Ba at the Si position in 4H-carborundum (P63mc) (4H polytype, quasi-cubic (k) Si site, charge -2, no free-carrier scattering, 1e20 defects/cm³, averaged over directions) was studied in PBEsol (partly with r2SCAN force constants) + T-matrix and Boltzmann transport (remark: the same calculation in r2SCAN missed its lab check on dopants that give free carriers; the defect's scattering is probably a little low; from a small supercell, whose images affect the defect strongly), where its loss of lattice thermal conductivity (LTC) at 300 K equals 72 % and its increase in inverse thermal conductivity at 300 K equals 6.1 m K/kW.